Computed values

LAK on r2SCAN geometries gives a Ga atom (bonded to 4 O; 3.86 Å from the defect) at an O vacancy holding two H (charge 0; as two H on metals; the missing O was bonded to 1 In, 1 Ga and 1 Zn; nearest metals Zn at 2.6 Å, In at 2.6 Å, Ga at 2.7 Å, Zn at 2.9 Å and Zn at 3.2 Å) in amorphous InGaZnO4 of low density (5.53 g/cm³) (remark: such values missed their lab check; a learned potential made the glass) a gallium-71 quadrupolar coupling C_Q of 13.9 MHz.